DFT results

Within r²SCAN, a (0 1 0)-oriented surface of Cu2 Na2 S4 Zr1 in C2/m (5.5 Å thick) is found to have a calculated band gap of 0.8 eV.

A (001) film of Sr3Au2Ge2 (about 14 Å thick (on the ordered crystal's own axes), with Na for the outermost Sr) was studied in GGA-PBEsol, where its calculated band gap equals 0.0 eV.